DFT (r2SCAN) gives triclinic Tl2In2ZrTe4 (#2) a mean atomic volume of 33.7 Å3/atom.
MACE-MPA-0 (machine-learned potential) gives monoclinic MnRuBi3P (#6) (remark: not the ground state) a mean atomic volume of 23.1 Å3/atom.
PET-OMAD-S (machine-learned potential) gives cubic MgTaCu4 (#216) a mean atomic volume of 13.4 Å3/atom.
DFT (PBEsol) gives tetragonal Ca2Cu3AlSn4 (#115) a mean atomic volume of 21.2 Å3/atom.